formula, space group, theory, remark, RPA formation energy [eV/atom]
titanium niobium boride (Ti2NbB4), Imm2, the RPA on formation and cohesion (on r²SCAN's orbitals), from hcp Ti, -0.93